First-principles data

monoclinic HfO₂ (P2₁/c, no. 14), Sn_Hf–Hᵢ, charge 0, spin 1/2, about C1 symmetry, nucleus: O with 3 Hf at 2.12 to 2.20 Å and 1 Sn at 2.24 Å, 2.24 Å from the atom with the most spin
functional: HSE06
remark: this charge is never the stable one
net p spin on the atom (in its PAW sphere): 0.064 electrons

alpha-quartz SiO₂ (P3₂21, no. 154), Agᵢ, charge 0, spin 1/2, about C2 symmetry, nucleus: O with 2 Si at 1.63 to 1.64 Å and 1 Ag at 2.36 Å, 2.36 Å from the atom with the most spin, mean of 2 alike
functional: HSE06
remark: this charge is never the stable one
net p spin on the atom (in its PAW sphere): 0.007 electrons

beta-Si₃N₄, Taᵢ, charge +1, spin 1, about S6 symmetry, nucleus: N with 3 Si at 1.73 to 1.74 Å, 3.29 Å from the atom with the most spin, mean of 6 alike
functional: HSE06
net p spin on the atom (in its PAW sphere): 0.008 electrons

wurtzite ZnO (P6₃mc, no. 186), Sb_Zn, charge +2, spin 1/2, about C3v symmetry, nucleus: O with 1 Sb at 1.99 Å and 3 Zn at 2.08 to 2.10 Å, 1.99 Å from the atom with the most spin, mean of 3 alike
functional: HSE06
remark: this charge is never the stable one
net p spin on the atom (in its PAW sphere): 0.118 electrons

anatase TiO2 (I41/amd), Y on Ti's site, charge +1, spin 1, about D2d symmetry, nucleus: O with 2 Ti at 2.13 to 2.14 Å and 1 Y at 2.33 Å, with the most spin, mean of 2 alike
functional: HSE06
remark: a lower, rearranged state exists
net p spin on the atom (in its PAW sphere): 0.709 electrons

wurtzite GaN (P6₃mc, no. 186), Wᵢ, charge +3, spin 1/2, about Cs symmetry, nucleus: N with 4 Ga at 1.94 to 2.08 Å and 1 W at 2.48 Å, 2.48 Å from the atom with the most spin
functional: HSE06
net p spin on the atom (in its PAW sphere): -0.015 electrons

InGaZnO4 (P2/m), F on O's site next to Li on Zn's site, Ga and Zn ordered in rows, charge +2, spin 1, on the O site with 3 In and 1 Zn at a mean 2.12 Å, about C1 symmetry, nucleus: O with 1 Ga at 1.91 Å, 1 Li at 1.96 Å and 1 Zn at 2.03 Å, with the most spin, mean of 2 alike
functional: HSE06
net p spin on the atom (in its PAW sphere): 0.670 electrons

ordered Hf₀.₅Zr₀.₅O₂ (Pc, no. 7), C_O–v_O, polar orthorhombic phase, Hf and Zr in alternate (001) planes, charge +3, spin 1/2, on the O site with 1 Hf and 2 Zr at a mean 2.11 Å and the O site with 2 Hf and 1 Zr at a mean 2.11 Å, about C1 symmetry, nucleus: O with 2 Hf at 2.08 to 2.22 Å and 2 Zr at 2.14 to 2.25 Å, 4.23 Å from the atom with the most spin
functional: HSE06
net p spin on the atom (in its PAW sphere): 0.016 electrons